Simulation summary

1. gas-phase ligand exchange MoH2Cp2 + Al(CH3)3 → MoH2(CH3)Cp + Al(CH3)2Cp: ωB97X-D3(BJ) entropy change of the reaction at 298 K and 1 bar 45.9 J/(mol K), ΔZPE of reaction -9.7 kJ mol⁻¹
2. tantalum monoarsenide [I4₁md, No. 109], freestanding (001) thin film (t = 1.17 nm), 8 atomic layers, unlike faces with the top one Ta-terminated: r²SCAN (remark: a lower magnetic state may have been missed; magnetic here, unlike the bulk, perhaps spuriously) maximum atomic magnetic moment 0.83 μB, lowest signed atom-resolved magnetic moment (positive along the largest moment) -0.03 μB, signed sum of atomic magnetic moments in the 8-atom cell 0.88 μB
3. amorphous SiO2 with 4.1 OH per nm², band of the antisymmetric Si-Cl stretch of Cl bonded to Si (3 modes per cell) at the reacting site after the step O-H* + Si2Cl6 → O-Si(SiCl3)Cl2* + HCl (SiCl3 = trichlorosilyl), 1.5 nm² cell: r2SCAN+rVV10 (remark: such values missed their lab check in r2SCAN+rVV10; one small patch, and a learned potential made the glass; the product may have lower forms) harmonic frequency ω of the band's lowest-frequency mode 565 cm^-1, harmonic wavenumber of the highest mode in the band 611 cm^-1
4. gallium zinc oxide (amorphous, 5 Ga per 1 Zn), O atom (of those within 4 Å) whose 1s level changes most at an O vacancy holding one H (charge +1): LAK ΔSCF on r2SCAN geometries (remark: not checked against measurements; a learned potential made the glass; without the cell's charged background, about 0.2 eV higher per unit of positive charge; some sites include a lasting rearrangement of the glass) O 1s core-level shift (CLS) averaged over 6 sites and referenced to the mean O binding energy in the defect-free film 0.02 eV, O 1s core-level binding energy shift relative to the O average in the defect-free film (minimum over 6 sites) -0.81 eV, O 1s binding energy minus its mean over O atoms in the defect-free film, highest of 6 sites 1.10 eV
5. AlN(101̄0) with full NH₂ coverage of the surface Al sites and full H coverage of the surface N sites (one per site), reaction N-AlCl2* + H → N-AlCl* + HCl (ligand's removal by a hydrogen atom; following N-H* + AlCl3 → N-AlCl2* + HCl; the grafted Al is bonded to one N and two NH2 of the surface), 0.93 nm² cell: ωB97M-V//r2SCAN+rVV10 (remark: not checked against measurements) Ea (relative to the adsorbed state) 1.09 eV, apparent activation energy (TS relative to the separated reactants) 1.12 eV, reverse activation energy from the adsorbed products 0.17 eV, overall activation energy, largest rise from any state to a later one, with desorption included 1.12 eV
6. amorphous InGaZnO₄ with 6.9 OH groups/nm², Si atom (in ClH2Si; bonded to 2 H and Cl, and to O of the surface) of reacted SiH2Cl2 (split into ClH2Si (on O) and Cl (on Ga)), coverage 0.86 per nm²: r2SCAN on r2SCAN+rVV10 geometries (remark: one small patch, and a learned potential made the glass; the surface is metastable, as it has a lower form; other products may be lower) net Bader charge of the silicon atom in the ground state 2.84 e, Bader charge on Si in the core-hole state, including the charge of the hole 2.33 e, adsorbate Bader electron gain in the core-hole state (overstates charge transfer) 0.30
7. a free-standing (101) film of 6 cation layers cut from rutile (P42/mnm) TiO2, 2×1 cell, with 2 × (O added as a peroxide) on each face per 50 Å² cell: r2SCAN+rVV10 (remark: not checked against measurements) mean cation–O bond length for 2-coordinate O at the surface 1.84 angstrom, average Bader charge of 2-fold coordinated surface O -1.07 e, mean cation–O bond length for 3-coordinate O at the surface 1.98 angstrom, average Bader charge of 3-fold coordinated surface O -1.19 e, mean bond length of peroxide O bound to 2 cations (at the surface) 2.09 Å, mean Bader charge of peroxide O bound to 2 cations (at the surface) -0.59 e
8. amorphous mixed oxide of indium, gallium and zinc in the atomic proportions 2:3:1, Ga atom (bonded to 4 O; 3.37 Å from the defect) at an O vacancy holding one H (charge -1; as H on metal; the missing O was bonded to 1 In and 2 Ga; nearest metals Ga at 2.0 Å, In at 2.1 Å, Ga at 2.2 Å, Ga at 2.6 Å and Ga at 3.4 Å): LAK on r2SCAN geometries (remark: such values missed their lab check; a learned potential made the glass; it may ionize in a larger cell; metals trap two of the electrons, and in HSE06 such forms are almost never as stable as charge +1) gallium-71 quadrupolar coupling C_Q -9.0 MHz
9. amorphous mixed oxide of indium, gallium and zinc in the atomic proportions 4:1:1, O atom (bonded to 2 In and 2 Zn at 1.93 to 2.20 Å), defect-free, quenched sample 4: HSE06 on r2SCAN geometries (remark: such values missed their lab check; a learned potential made the glass) nuclear quadrupole coupling constant C_Q of ¹⁷O 2.25 MHz
10. bare wurtzite ZnO(10-10), N atom (in C2H6N; bonded to 2 C, and to 2 Zn of the surface; one of 2 alike) of the adsorbed product of the step Hf(NMe2)3* → Hf(NMe2)2* + NMe2* (earlier: Hf(NMe2)4 dissociates at its bond to NMe2), coverage 0.75 per nm²: PBEsol ΔSCF on r2SCAN+rVV10 geometries (remark: not checked against measurements; the product may have lower forms) N 1s binding energy minus that of N bonded to 2 C and one Hf in Hf(NMe2)4 gas 0.58 eV
11. substrate-free ZrO₂ film with a thickness of 8 cation layers, cut parallel to the (101) plane of the polar Pca21 crystal, polar axis c, with 3 NH3 taken up on each face per 37 Å² cell: r2SCAN+rVV10 (remark: not checked against measurements; it may have no barrier to the lower form; only metastable) ECoN in cation layer 7 (numbered from the positive face of the polarization) 6.3, ECoN in cation layer 8 (numbered from the positive face of the polarization) 6.4
12. β-trisilicon tetranitride, defect pair of substitutional B on the Si site and substitutional C on the N site, charge +2, C1 symmetry, local vibrational mode: the 2nd highest of 3: RPBE at r2SCAN's lattice wave number within the harmonic approximation 1195 cm^-1
13. gas-phase dissociation GeF(dmamp) → GeF + dmamp, dmamp: 1-dimethylamino-2-methyl-2-propoxo: PBE0-D3(BJ)//ωB97X-D3(BJ) (remark: not checked against measurements) bond cleavage energy at 0 K 4.51 eV
14. Gd_Hf–V_O pair at the 180° domain wall lying in the (010) plane of the polar o-phase (Pca2₁) of Hf₀.₅Zr₀.₅O₂, with the tetragonal pattern kept and the polar layers in register, cations ordered in planes that alternate along c, charge +1, defect at (0, 0, 0) and (0.25, -0.25, 0.25) of the non-polar parent's cell, 3-fold O site, one defect per 53 Å² of wall, wall moving with oxygen staying in its cation tetrahedron: LDA on r2SCAN+rVV10 geometries (remark: not checked against measurements) DW migration barrier, defect-free, same wall area 0.080 eV
15. Si(001)-(2×1)-H surface, reaction Si3H8(g) + H* → Si2H5* + SiH4(g) (exchange with a surface group; the molecule's Si atom gives one of its own H atoms to the leaving group, and takes the surface's) at a surface Si atom, 2.36 nm² cell: transition-state theory on rev-vdW-DF2//r2SCAN+rVV10 (remark: not checked against measurements) log10 r (r in s⁻¹ per free site), from the gas phase at 1 Torr and 400 °C -7.6, log10 r (r in s⁻¹ per free site), from the gas phase at 1 Torr and 600 °C -5.5, log10 r (r in s⁻¹ per free site), from the gas phase at 1 Torr and 800 °C -4.2, log10 r (r in s⁻¹ per free site), from the gas phase at 1 Torr and 1000 °C -3.2, log₁₀ of the first-order rate constant for reaction from the adsorbed state, in s⁻¹, at 400 °C 1.3, log₁₀ of the first-order rate constant for reaction from the adsorbed state, in s⁻¹, at 600 °C 3.9
16. 4H-carborundum, defect pair of substitutional F on the C site and substitutional N on the C site, 4H polytype, charge -1, spin 1/2, on the hexagonal site of C and the quasi-cubic site of C, about C1 symmetry, nucleus: C with 4 Si at 1.85 to 1.88 Å, 1.88 Å from the atom with the most spin: r2SCAN on HSE06 geometries (remark: in a test radical the isotropic part was over 25% off the all-electron value) ¹³C isotropic hyperfine parameter a_iso 35.8 MHz, ¹³C anisotropic hyperfine parameter b (A∥ = a + 2b) 3.95 MHz
17. CH₃CC* → CH₃C* + C* on Ru(101̄1): r2SCAN+rVV10//rev-vdW-DF2 (remark: not checked against measurements) ΔE of reaction with adsorbates at infinite separation -1.04 eV
18. Pb at the Σ9 (221)[1-10] symmetric tilt grain boundary in fcc Al, one solute atom per 0.96 nm²: RPBE (remark: only its sign in r2SCAN was checked against measurements) Rice-Wang ΔW_sep per solute, most favorable free-surface site on either side of the fracture (< 0 embrittling) -1.40 eV
19. InGaZnO₄:Ge (R3m, 11.1% substitution on the Zn site, [Ge] = 1.4×10²¹ cm⁻³), crystal with Ga and Zn in separate layers, periodic array of neutral dopants, at the undoped r2SCAN lattice, site symmetry m: r²SCAN (remark: not checked against measurements; the cell's shape limits the site symmetry) interatomic distance from Ge averaged over its first nearest neighbors (1NN) 1.811 angstrom, d_min(Ge–NN) 1.809 angstrom, longest first-neighbour distance around the germanium atom 1.817 angstrom, off-centre displacement of germanium 0.01 angstrom, mean undoped-host bond length at the substitution site 1.987 angstrom
20. the aqueous oxidation of the Ge-Ge bond of GeH(GeH3)2-GeH3 (a cluster model of germanium) by HO2⁻, 3 further explicit waters, etchant at 1 mol/L, one-step oxidation: r2SCAN-D4/SMD//B3LYP-D4 (remark: this method missed its lab check; ωB97M-V's barriers for Ge and SiGe are far above those from measured etch rates) Gibbs free energy barrier at 25 °C (largest rise from the reactants or any preceding minimum) 81.2 kJ mol⁻¹, log10 of the Eyring rate constant per bond (s⁻¹) at 25 °C and 1 M etchant -1.4
21. low-k organosilicate glass (SiCOH) with a 1:3 CH3:Si ratio (Si₃₀C₁₀O₅₅H₃₀ supercell), one N2 molecule, at one cell's lowest site, centred 2.81 Å from the nearest atom of the undisturbed glass, closest contact N to H 2.88 Å, at rest: r2SCAN+rVV10 (remark: the glass is a bond-switching model) net Bader charge on the molecule 0.00 e, bond length of the molecule 1.112 angstrom, maximum displacement magnitude among the glass matrix atoms 0.17 angstrom, glass strain energy 0.00 eV
22. bare (111)-oriented iridium surface, F atom (bonded to Mo; F-Mo 1.84 Å; one of 2 alike) of intact adsorbed MoF6, coverage 0.98 per nm²: r2SCAN on r2SCAN+rVV10 geometries (remark: partly dissociated, with a bond stretched by over 18%) net Bader charge of the fluorine atom in the ground state -0.56 e, Bader charge on F in the core-hole state, including the charge of the hole 0.03 e, adsorbate Bader electron gain in the core-hole state (overstates charge transfer) 0.71
23. FeB-type HfSi [Pnma], (110) top surface, current in that plane and perpendicular to [001], single crystal with fully diffuse surfaces: r2SCAN + a Boltzmann size-effect model (remark: not checked against measurements; its bulk resistivity comes from a calculation that missed its lab check) line resistivity at 295 K (5 nm CD, aspect ratio 1) 75.1 μΩ cm, line resistivity at 295 K (10 nm CD, aspect ratio 1) 46.7 μΩ cm, line resistivity at 295 K (20 nm CD, aspect ratio 1) 32.1 μΩ cm
24. isolated neutral Al–Kr atom pair, lowest electronic state found, classical scattering by the repulsive part of the potential, by centre-of-mass energy: scalar-relativistic Hartree-Fock (remark: not checked against measurements) transport cross-section σtr at E = 100 eV 3.84 Å², transport cross-section σtr at E = 300 eV 2.07 Å², transport cross-section σtr at E = 1000 eV 1.00 Å², transport cross-section σtr at E = 3000 eV 0.458 Å²
25. gas-phase dissociative electron attachment e⁻ + Ru(CO)3(tBu-dad) → Ru(CO)3⁻ + tBu-dad, tBu-dad: 1,4-di-tert-butyl-1,4-diazabutadiene: r2SCAN-D4//ωB97X-D3(BJ) (remark: not checked against measurements) 0 K thermochemical threshold energy 0.96 eV
26. gas-phase dissociation NiCl2(NHMe2) → NiCl2 + HNMe2: r2SCAN-D4//ωB97X-D3(BJ) (remark: not checked against measurements) bond cleavage energy at 0 K 1.43 eV
27. the gas-phase reaction TaMe5 + H2O → TaMe4(OH) + CH4: ωB97M(2)//PBE0-D3(BJ) (remark: not checked against measurements) enthalpy of reaction at 298 K -174.4 kJ mol⁻¹
28. gas-phase dissociative electron attachment e⁻ + tBuBr → CH3CBr(CH2)CH3 + H⁻, parent molecule: tert-butyl bromide: PBE0-D3(BJ)//ωB97X-D3(BJ) (remark: not checked against measurements) 0 K thermochemical threshold energy 3.48 eV
29. 2×1-reconstructed Si(001), otherwise H-terminated, reaction SnH3* + H* → SnH2* + H2(g) (elimination from an adsorbed fragment; the group's H leaves with the other site's H) at neighbouring atoms of two dimers in one row (Ge-SnH3 and Ge-H), 2.36 nm² cell: r2SCAN+rVV10 (remark: not checked against measurements; the path's product lies well above the lowest) ΔE to the non-interacting products (reaction energy) 1.72 eV
30. gas-phase reaction e + TiCl₃I → TiCl₂I + Cl⁺ + 2e: B2GP-PLYP-D3(BJ)//ωB97X-D3(BJ) (remark: not checked against measurements) 0 K thermochemical threshold energy 16.99 eV
31. bare TiN(100), full inhibitor layer of bis(dimethylamino)dimethylsilane (bound by SiMe2(NMe2)2 → SiC4H12N* + C2H6N*), 1.78 nm² cell, 1.1 molecules per nm²: r2SCAN+rVV10 average Si-N bond length to the surface 1.73 angstrom, average N-Ti bond length to the surface 2.36 angstrom, mean qB of the largest adsorbed fragment of each molecule 0.75 e, change in surface dipole moment per simulation cell from the uninhibited surface (positive when its positive end faces outward) 0.40 e Å
32. carbon [Fd3̄m, No. 227], defect pair of As at a substitutional site and B at a substitutional site, charge 0, atom: As with 3 C at 1.77 Å and 1 B at 1.78 Å, part of the defect: HSE06 ΔSCF on r2SCAN geometries (remark: such values missed their lab check) As 3d binding energy minus that of arsenic substituting for carbon in charge state +1 -1.87 eV